Compound, Case, Functional, Remark, Molecular adsorption energy (negative if bound) [eV]
amorphous SiO2 with 4.1 OH/nm², "HfCl4 adsorbed on a full inhibitor layer of trimethoxy(propyl)silane (bound by Si(nPr)(OMe)3 + H* → SiC5H13O2* + CH4O; 2.8 per nm²), less one molecule per cell,, 1.45 nm² supercell", HSE06-D3(BJ)//r²SCAN+rVV10, not checked against measurements; one patch of a glass that a learned potential made; the slab has a lower form, -1.35
bare Ru(0001), "(cyclopentadienyl)tris(dimethylamido)hafnium adsorbed on a full inhibitor layer of N,N-dimethylaniline (bound by PhNMe2 → C8H10N* + ½ H2; 1.9 per nm²), less one molecule per cell,, 1.57 nm² cell", rev-vdW-DF2//r²SCAN+rVV10, not checked against measurements, -1.12
amorphous Al2O3 with 7.2 OH/nm², "trimethylaluminium adsorbed, 1.11 nm² supercell", r²SCAN+rVV10, not checked against measurements; includes a surface proton's move; one patch of a glass that a learned potential made; the slab has a lower form, -1.90
β-Si3N4(0001) surface terminated with 6.0 OH nm⁻² and 6.0 NH nm⁻², "bis(ethylcyclopentadienyl)ruthenium adsorbed on a full inhibitor layer of bis(dimethylamino)dimethylsilane (bound by SiMe2(NMe2)2 + H* → SiC4H12N* + C2H7N; 2.0 per nm²), less one molecule per cell,, 1.50 nm² supercell", ωB97M-V//r²SCAN+rVV10, not checked against measurements; the slab has a lower form, -1.26
Cu(111) (clean surface), "MoCl5 adsorbed on a full inhibitor layer of acetic acid (bound by AcOH → C2H3O2* + ½ H2; 6.7 per nm²), less one molecule per cell,, 1.48 nm² supercell", rev-vdW-DF2//r²SCAN+rVV10, "not checked against measurements; it binds more strongly between the inhibitors; the adsorbed precursor is ionized, so this holds only at about one per cell", -1.13
W(110) (clean surface), "MoOCl4 adsorbed on a full inhibitor layer of butylphosphonic acid (bound by BuPO3H2 → PC4H10O3* + ½ H2; 5.4 per nm²), less one molecule per cell,, 1.48 nm² supercell", rev-vdW-DF2//r²SCAN+rVV10, "not checked against measurements; the adsorbed precursor is ionized, so this holds only at about one per cell; the reference layer relaxed to a lower form", -2.38
amorphous HfO2 with 6.7 OH/nm², "H2 adsorbed on a full inhibitor layer of acetic acid (bound by AcOH + OH* → C2H3O2* + H2O; 6.7 per nm²), 1.19 nm² supercell", ωB97M-V//r²SCAN+rVV10, r2SCAN+rVV10 missed its lab check on layers' densities and losses; one patch of a glass that a learned potential made, -0.11
bare Mo(110), "CF3C2H4SH adsorbed, 1.12 nm² cell", r²SCAN+rVV10, -, -1.91